Simulation summary

[PET-OMat-S (machine-learned potential)] CoFe (space group Pm-3m), +2% uniaxial strain along [111], other dimensions held: energy relative to the unstrained cell = 4.694 meV/atom, uniaxial stress, positive in tension = 6.358 GPa
[PET-MAD-S 1.6 (machine-learned potential)] HfZrTi2O8 (space group Cmm2), -0.5% [100] uniaxial strain: energy relative to the unstrained cell = 0.356 meV/atom, uniaxial stress, positive in tension = -2.000 GPa
[MACE-MPA-0 (machine-learned potential)] ZrMoN2 (space group P-3m1), -2% uniaxial strain along [1-100]: energy relative to the unstrained cell = 3.837 meV/atom, uniaxial stress, positive in tension = -5.533 GPa
[PBE+D3] Al2O3 (space group R3m), +1.6% [0001] uniaxial strain (remark: doubtful): energy relative to the unstrained cell = 2.613 meV/atom, uniaxial stress, positive in tension = 5.646 GPa
[PET-OMAD-S (machine-learned potential)] WPtPd (space group Imm2), -1.2% isotropic strain within the (001) plane: energy relative to the unstrained cell = 7.540 meV/atom, mean in-plane stress, positive in tension = -6.806 GPa
[optB88-vdW] ZrTiS2Se2 (space group P3m1), -3% isotropic strain within the (0001) plane: energy relative to the unstrained cell = 16.77 meV/atom, mean in-plane stress, positive in tension = -3.967 GPa
[PBEsol] GeSiN2O (space group Cc), -1% uniaxial strain along [010]: energy relative to the unstrained cell = 0.801 meV/atom, uniaxial stress, positive in tension = -1.725 GPa
[LDA] K5AgS3 (space group P-62m), -3% isotropic strain within the (0001) plane: energy relative to the unstrained cell = 14.21 meV/atom, mean in-plane stress, positive in tension = -2.788 GPa